Calculated properties

Cd$_{2}$SSe [P$\bar{6}$m2], +1.2% (0001) biaxial strain by PBEsol+D3(BJ) → lowest zone-center optical phonon frequency (negative if imaginary) 71.54 1/cm